First-principles data

* Li5CuTe3 [C2/c, No. 15]: r²SCAN heat of formation -0.97 eV per atom
* PaFeH5 [Immm, No. 71]: r²SCAN heat of formation -0.27 eV per atom
* Cs3PtP2 [C2/c, No. 15]: r2SCAN+rVV10 heat of formation -0.56 eV per atom
* Np(SO4)2 [C2/m, No. 12]: r2SCAN+U heat of formation -2.03 eV per atom
* YAgGa2Al [I-4m2]: r²SCAN heat of formation -0.50 eV per atom
* Tl2GeO3 [Cmc2_1, No. 36]: r2SCAN+rVV10 heat of formation -1.35 eV per atom
* VSn4 [Im-3m, No. 229]: r²SCAN heat of formation 0.03 eV per atom
* CsKZrCl6 [P-31c, No. 163]: r2SCAN+rVV10 heat of formation -2.28 eV per atom
* WTe2Cl6 [P2_1/c, No. 14]: r2SCAN+U+rVV10 heat of formation -0.74 eV per atom
* Mn3Ru [Immm, No. 71]: r²SCAN heat of formation -0.14 eV per atom
* Fr2SnI6 [Fm-3m]: r2SCAN+rVV10 heat of formation -1.06 eV per atom
* Na3Ba7Pt2 [Cmmm]: r²SCAN heat of formation -0.38 eV per atom
* K2Mn3(AsO4)3 [C2/c, No. 15]: r2SCAN+U heat of formation -1.87 eV per atom
* La3Pt4Ge2 [C2/m, No. 12]: r²SCAN heat of formation -1.16 eV per atom
* K2NpSnS4 [P2/m]: r2SCAN+rVV10 heat of formation -1.44 eV per atom
* La2Rh5Si2 [P4/mmm]: r²SCAN heat of formation -0.88 eV per atom